Calculated properties

r2SCAN predicts that Sn2FeSc6 (space group P-62m, hexagonal) has a mean interband ε2 from 800 to 2500 nm of 35.
r2SCAN predicts that PdY6As2Se3 (space group C2/m, monoclinic) has a mean interband ε2 from 800 to 2500 nm of 22.